Formula, Case, Functional, dTS(O–C) of the bond cleaved in the reaction [Å], TS imaginary frequency (lower bound) [cm^-1], Zero-point vibrational energy correction to the reaction barrier [eV]
clean tungsten (110) surface, "reaction C2H5O* → C2H5* + O* at a full inhibitor layer of ethanol (bound by EtOH → C2H5O* + ½ H2; 6.7 per nm²), 1.48 nm² periodic slab model", r2SCAN+rVV10, 1.98, 695, -0.10